Calculated properties

compound	system	theory	remark	CTL (+2/+1) relative to the o-Hf0.5Zr0.5O2 VBM [eV]	CTL (+1/0) relative to the o-Hf0.5Zr0.5O2 VBM [eV]
an O vacancy with added 2 H near the interface of orthorhombic Hf0.5Zr0.5O2(100) on amorphous Al2O3	0.7 Å into the amorphous Al2O3 from interface 1	TASK	one site in one model; a metastable level in HSE06; the same calculation in HSE06 missed its lab check	4.67	1.79